Simulation summary

[r2SCAN+rVV10 on rev-vdW-DF2 geometries] bare Cu(111) substrate, ordered monolayer of the alcohol C18H38O (R-OH → RO* + ½ H2, R = octadecyl) (remark: this kind of calculation missed its lab check): surface density that minimises the energy per adsorbed molecule (3.64, 4.55 and 5.21 compared) = 4.55 molecules/nm²